## monoclinic MnTa₂Te₆ [C2/m]
r²SCAN+rVV10 results
repeat distance per layer in the bulk: 6.53 Å
d_min (interlayer, atom to atom): 3.72 Å

## α-quartz silicon(IV) oxide, migration of the zinc interstitial, q = +2
RPA+ on r²SCAN's orbitals results
remark: this method missed its lab check
[0 0 1] migration barrier: 0.12 eV